Calculated properties

TPSS gives InPb [P4/mmm] a calculated energy gap of 0.0 eV. As measured, InPb (phase not stated) has a band gap of 0 eV (a metal, no gap).